Calculations on BiBa6As2Cl3 in No. 12 with r2SCAN+rVV10 yield an average partial charge on barium by Bader partitioning of 1.36 e, an average partial charge on bismuth by Bader partitioning of -1.77 e, an average partial charge on arsenic by Bader partitioning of -1.87 e and an average partial charge on chlorine by Bader partitioning of -0.89 e.
Calculations on NaGeI3 in P21/m with r2SCAN+rVV10 yield an average partial charge on sodium by Bader partitioning of 0.86 e, an average partial charge on germanium by Bader partitioning of 0.77 e and an average partial charge on iodine by Bader partitioning of -0.54 e.
Calculations on Pa3NaK4Se8 in No. 166 with r2SCAN+rVV10 yield an average partial charge on potassium by Bader partitioning of 0.80 e, an average partial charge on sodium by Bader partitioning of 0.85 e, an average partial charge on protactinium by Bader partitioning of 2.04 e and an average partial charge on selenium by Bader partitioning of -1.27 e.
Calculations on Nb2BP in No. 194 with DFT (r2SCAN) yield an average partial charge on niobium by Bader partitioning of 1.40 e, an average partial charge on boron by Bader partitioning of -1.58 e and an average partial charge on phosphorus by Bader partitioning of -1.23 e.
With r2SCAN+rVV10, we obtain for C12H10CdN2O4 in I4122 an average partial charge on nitrogen by Bader partitioning of -1.34 e, an average partial charge on hydrogen by Bader partitioning of 0.10 e, an average partial charge on cadmium by Bader partitioning of 1.36 e, an average partial charge on carbon by Bader partitioning of 0.45 e and an average partial charge on oxygen by Bader partitioning of -1.27 e.
With DFT (r2SCAN), we obtain for ZnRhCoY2 in No. 44 an average partial charge on yttrium by Bader partitioning of 1.55 e, an average partial charge on cobalt by Bader partitioning of -1.00 e, an average partial charge on rhodium by Bader partitioning of -1.66 e and an average partial charge on zinc by Bader partitioning of -0.44 e.
With DFT (r2SCAN), we obtain for YRu2Al2B in P4/mmm an average partial charge on yttrium by Bader partitioning of 1.73 e, an average partial charge on ruthenium by Bader partitioning of -1.66 e, an average partial charge on aluminum by Bader partitioning of 1.02 e and an average partial charge on boron by Bader partitioning of -0.43 e.
With DFT (r2SCAN), we obtain for CuMoHf2 in No. 225 an average partial charge on hafnium by Bader partitioning of 1.20 e, an average partial charge on molybdenum by Bader partitioning of -1.45 e and an average partial charge on copper by Bader partitioning of -0.94 e.
Calculations on Pd5Au2Al in I4/mmm with DFT (r2SCAN) yield an average partial charge on palladium by Bader partitioning of -0.32 e, an average partial charge on gold by Bader partitioning of -0.11 e and an average partial charge on aluminum by Bader partitioning of 1.81 e.
Calculations on GaMn3Ti2 in No. 194 with DFT (r2SCAN) yield an average partial charge on titanium by Bader partitioning of 1.15 e, an average partial charge on manganese by Bader partitioning of -0.48 e and an average partial charge on gallium by Bader partitioning of -0.86 e.
Calculations on Co2Zr2Si in No. 65 with DFT (r2SCAN) yield an average partial charge on zirconium by Bader partitioning of 1.44 e, an average partial charge on cobalt by Bader partitioning of -1.09 e and an average partial charge on silicon by Bader partitioning of -0.70 e.
Calculations on La2Ni12P7 in P-6 with DFT (r2SCAN) yield an average partial charge on lanthanum by Bader partitioning of 1.49 e, an average partial charge on nickel by Bader partitioning of 0.12 e and an average partial charge on phosphorus by Bader partitioning of -0.63 e.
With DFT (r2SCAN), we obtain for Ce2Mo2C3 in C2/m an average partial charge on cerium by Bader partitioning of 1.48 e, an average partial charge on molybdenum by Bader partitioning of 0.91 e and an average partial charge on carbon by Bader partitioning of -1.59 e.
Calculations on Ga3PdMg in No. 14 with DFT (r2SCAN) yield an average partial charge on magnesium by Bader partitioning of 1.55 e, an average partial charge on palladium by Bader partitioning of -1.09 e and an average partial charge on gallium by Bader partitioning of -0.15 e.
Calculations on BiY6S4 in No. 63 with DFT (r2SCAN) yield an average partial charge on yttrium by Bader partitioning of 1.55 e, an average partial charge on bismuth by Bader partitioning of -2.05 e and an average partial charge on sulfur by Bader partitioning of -1.76 e.
Calculations on Ni(H3PO4)2(H2PO4)2 in P-1 with r2SCAN+U+rVV10 yield an average partial charge on nickel by Bader partitioning of 1.46 e, an average partial charge on hydrogen by Bader partitioning of 0.67 e, an average partial charge on phosphorus by Bader partitioning of 3.89 e and an average partial charge on oxygen by Bader partitioning of -1.48 e.
Calculations on C30H26CuN4O4 in No. 2 with r2SCAN+rVV10 yield an average partial charge on nitrogen by Bader partitioning of -1.33 e, an average partial charge on hydrogen by Bader partitioning of 0.10 e, an average partial charge on copper by Bader partitioning of 1.17 e, an average partial charge on carbon by Bader partitioning of 0.22 e and an average partial charge on oxygen by Bader partitioning of -1.25 e.
With DFT (r2SCAN), we obtain for ZnAu4Mg2Ge in No. 166 an average partial charge on magnesium by Bader partitioning of 1.65 e, an average partial charge on gold by Bader partitioning of -1.00 e, an average partial charge on zinc by Bader partitioning of 0.54 e and an average partial charge on germanium by Bader partitioning of 0.16 e.
With DFT (r2SCAN), we obtain for ErPN2 in No. 11 an average partial charge on erbium by Bader partitioning of 2.10 e, an average partial charge on phosphorus by Bader partitioning of 1.99 e and an average partial charge on nitrogen by Bader partitioning of -2.05 e.
With r2SCAN+rVV10, we obtain for Sn2ScMnTe5 in No. 36 an average partial charge on manganese by Bader partitioning of 0.86 e, an average partial charge on scandium by Bader partitioning of 1.66 e, an average partial charge on tin by Bader partitioning of 0.69 e and an average partial charge on tellurium by Bader partitioning of -0.78 e.
Calculations on SrBr2·6H2O in No. 150 with r2SCAN+rVV10 yield an average partial charge on strontium by Bader partitioning of 1.72 e, an average partial charge on oxygen by Bader partitioning of -1.25 e, an average partial charge on hydrogen by Bader partitioning of 0.60 e and an average partial charge on bromine by Bader partitioning of -0.72 e.
With r2SCAN+rVV10, we obtain for SnAs2Se4 in No. 166 an average partial charge on tin by Bader partitioning of 0.93 e, an average partial charge on arsenic by Bader partitioning of 0.60 e and an average partial charge on selenium by Bader partitioning of -0.53 e.
Calculations on Sn2Rh3Mg2 in No. 166 with DFT (r2SCAN) yield an average partial charge on magnesium by Bader partitioning of 1.55 e, an average partial charge on rhodium by Bader partitioning of -1.31 e and an average partial charge on tin by Bader partitioning of 0.41 e.
Calculations on CoCrTa in No. 74 with DFT (r2SCAN) yield an average partial charge on tantalum by Bader partitioning of 0.82 e, an average partial charge on chromium by Bader partitioning of 0.03 e and an average partial charge on cobalt by Bader partitioning of -0.85 e.